Compound & Space group & Method & Remark & Result & lab value \\
\hline
α-FeSi2 in contact with ZnTe(001) & - & r2SCAN & - & interfacial energy 1.73 J/m^2 & - \\
ScAlN2(100) [Pmc2_1] [wurtzite (11-20)]/CdTe(110) [F-43m] heterostructure & - & r2SCAN+rVV10 with HSE06 band edges & - & band offset VBM(ScAlN2) − VBM(CdTe) -0.256 eV; band offset CBM(ScAlN2) − CBM(CdTe) 2.66 eV & - \\
bilayer with CdI2 on top of BiTeBr & - & r2SCAN+rVV10 & - & adhesion energy 9.12 meV/Å²; interlayer separation 3.61 Å; interlayer dipole step -0.0118 eV & - \\
RbF(100) [Fm-3m]/ZnS(10-10) [P6_3mc] [4H polytype] heterostructure & - & r2SCAN+rVV10 with HSE06 band edges & - & band offset VBM(RbF) − VBM(ZnS) -2.51 eV; band offset CBM(RbF) − CBM(ZnS) 1.79 eV & - \\
Cr(110) on ZrO2(−111) (baddeleyite structure) & - & r2SCAN+rVV10 with HSE06 band edges & - & n-type Schottky barrier 1.10 eV & - \\
Ga3Nb4Lu2C3 (0 0 1) & No. 63 & r2SCAN & - & surface energy σ 2.00 J/m^2 & - \\
CdO & No. 225 & r2SCAN+rVV10 & - & calculated minimum direct band gap 1.49 eV; calculated electronic band gap Eg with SOC included 0.06 eV & smallest direct gap = 2.3 eV (rocksalt, optical band gap), optical gap = 2.5 eV (direct) \\
TaN(100) [Fm-3m] on top of RbDyS2(10-14) [R-3m] & - & r2SCAN+rVV10 & this method failed a lab check: work of separation & W_sep 0.887 J/m^2 & - \\
Pt(100) [Fm-3m] on top of AlSb(100) [F-43m] & - & r2SCAN+rVV10 & - & shortest nearest-neighbour distance across the interface 2.40 Å; dipole potential step across the interface 0.395 eV & - \\
Ir(100) [Fm-3m] on top of BaZrO3(100) [Pm-3m], lattice match 2 & - & r2SCAN+rVV10 & - & shortest nearest-neighbour distance across the interface 2.09 Å; dipole potential step across the interface 1.76 eV & - \\
bilayer with Sb2Te2Se on top of MoSi2N4 & - & HSE06 with r2SCAN's spin-orbit shift & - & calculated band gap of MoSi2N4 2.40 eV; calculated band gap of Sb2Te2Se 0.762 eV & - \\
MgO(100) [Fm-3m]/Rh2S3(001) [Pbcn] heterostructure, lattice match 2 & - & r2SCAN+rVV10 with HSE06 band edges & - & band offset VBM(MgO) − VBM(Rh2S3) -0.612 eV; band offset CBM(MgO) − CBM(Rh2S3) 4.94 eV & - \\
Fm-3m Al(100) on Cmce Ba5Sb4(001), fit 2 & - & r2SCAN+rVV10 with HSE06 band edges & this method failed a lab check: a barrier's change between two metals on one substrate & n-type Schottky barrier 0.675 eV; p-type Schottky barrier 0.0385 eV & - \\
ZnSe(100) [F-43m]/ZnGa2O4(100) [Fd-3m] heterostructure, lattice match 2 & - & r2SCAN+rVV10 with HSE06 band edges & - & band offset VBM(ZnSe) − VBM(ZnGa2O4) 2.79 eV; band offset CBM(ZnSe) − CBM(ZnGa2O4) 0.713 eV & - \\
Al2Zr6O & No. 225 & r2SCAN & - & modulus of elasticity in shear 47 GPa; modulus of elasticity in tension 125 GPa & - \\
InAuNb6 & No. 123 & r2SCAN & - & V/N 18.3 Å^3/atom & - \\
P63/mmc TaS2(0001) on P4/mbm Mo3B2(201) & - & r2SCAN+rVV10 & - & W_sep 1.84 J/m^2; shortest nearest-neighbour distance across the interface 1.91 Å; work function of TaS2 minus that of Mo3B2 1.32 eV & - \\
In0.3125Ga0.6875As0.0625Sb0.9375/AlSb heterojunction, pseudomorphic on GaSb(001) & - & HSE06 + SOC & - & band offset CBM(AlSb) − CBM(In0.3125Ga0.6875As0.0625Sb0.9375) 0.625 eV; band offset VBM(In0.3125Ga0.6875As0.0625Sb0.9375) − VBM(AlSb) 0.519 eV; calculated band gap of In0.3125Ga0.6875As0.0625Sb0.9375 0.311 eV; calculated band gap of AlSb 1.46 eV & - \\
Pm-3m TaIr3(100) on P42/mnm MgH2(110) & - & r2SCAN+rVV10 & this method failed a lab check: work of separation & W_sep 3.07 J/m^2 & - \\
Fe(110) [Im-3m] on a MgF2(101) [P4_2/mnm] substrate, lattice match 2 & - & r2SCAN+rVV10 with HSE06 band edges & this method failed a lab check: a barrier's change between two metals on one substrate & n-type Schottky barrier 3.14 eV; p-type Schottky barrier 6.49 eV & - \\
ML MoS2 in contact with W(100) & - & r2SCAN+rVV10 & the sheet didn't stay whole & ideal work of separation (unrelaxed) 2.67 J/m^2; interface distance d 1.96 Å; contact work function 4.20 eV; change in E_vac after adding the 2D layer 0.645 eV & - \\
Pm-3m LiTl(111) on P63/mmc Co(0001) & - & r2SCAN+rVV10 & - & W_sep 2.05 J/m^2; shortest nearest-neighbour distance across the interface 2.51 Å; work function of LiTl minus that of Co -1.90 eV & - \\
PbBrF(001) [P4/nmm]/SiC(110) [F-43m] heterostructure & - & r2SCAN+rVV10 with HSE06 band edges & - & band offset VBM(PbBrF) − VBM(SiC) -1.57 eV; band offset CBM(PbBrF) − CBM(SiC) -0.535 eV & - \\
Ti(0001) [P6_3/mmc] on top of C(100) [Fd-3m], lattice match 4 & - & r2SCAN+rVV10 & - & shortest nearest-neighbour distance across the interface 2.07 Å; dipole potential step across the interface -0.266 eV & - \\